With HSE06 ΔSCF on r²SCAN geometries, we obtain for a metal with a share of the trapped electrons at an O vacancy (charge 0) in amorphous In-Zn oxide (In:Zn = 1:1) (remark: not checked against measurements; a learned potential made the glass; some sites may ionize in a larger cell; some sites aren't minima in HSE06; some sites include a lasting rearrangement of the glass) a site-averaged In 3d CLS (26 In sites, site BE minus mean In BE in the defect-free film) of -0.26 eV, a lowest In 3d chemical shift from the mean indium binding energy in the defect-free film (26 sites where the atom is indium) of -0.78 eV, an In 3d core-level binding energy shift relative to the In average in the defect-free film (maximum over 26 sites where the atom is In) of 0.19 eV, a 1σ spread of the In 3d core-level binding-energy shift over 26 sites where that atom is In of 0.26 eV, a mean In 3d binding energy of the 10 sites bound to 3 O minus that of all In atoms in the defect-free film of -0.22 eV and a mean In 3d binding energy of the 10 sites bound to 4 O minus that of all In atoms in the defect-free film of -0.24 eV.

With r²SCAN ΔSCF, we obtain for an In atom (with a share of the trapped electrons; neighbours O at 2.11, 2.16, 2.16 and 2.20 Å; nearest metal Zn at 2.58 Å; 2.67 Å from the defect) at interstitial H (charge -1; as a hydroxyl; nearest metals Ga at 2.5 Å, In at 2.6 Å, In at 2.7 Å, Zn at 2.8 Å and In at 2.8 Å) in amorphous indium gallium zinc oxide with an atomic ratio of In:Ga:Zn = 3:1:1 (remark: not checked against measurements; a learned potential made the glass; it may ionize in a larger cell; metals trap two of the electrons, and in HSE06 such forms are almost never as stable as charge +1; without the cell's charged background, about 0.2 eV higher per unit of positive charge) an In 3d core-level shift (CLS) from the mean In binding energy in the pristine film of -0.67 eV.